formula	system	theory	remark	energy barrier of the proposed pathway from the isolated adsorbed reactants [eV]
step RuF5* + Zn* → RuF4* + ZnF* on Ru(0001) with a preadsorbed Zn coverage of 15.7 nm⁻²	surface cell area 1.02 nm²	RPBE//rev-vdW-DF2	an adsorbed state may be short-lived; it may split as it lands; the barrier may be too low, as DFT didn't follow the whole path; no saddle, as the path falls straight to the products	0.30
elementary step Ti(CH3)Cl3* + H* → Ti(CH3)Cl2* + HCl* on Si/Ti-terminated Ti5Si3(0001)	-	rev-vdW-DF2	this method missed its lab check; the program warned about an electronic state; probably too high; no saddle, and the path may rise further	3.39
the reaction ZrCpCl3* + AlCl2* → ZrCpCl2* + AlCl3* on Al-terminated D023-ZrAl3(110)	-	rev-vdW-DF2	this method missed its lab check; no saddle was found on the path	0.09
step MoBr4* + H* → MoBr3* + HBr* on Mo(110) with a preadsorbed H coverage of 10.7 nm⁻²	surface cell area 1.12 nm²	optB88-vdW//rev-vdW-DF2	the same calculation in rev-vdW-DF2 missed its lab check on clean surfaces' barriers; it may split as it lands; the barrier may be too high, as the path starts above the reactants' lowest state; no saddle, and the path may rise further	3.22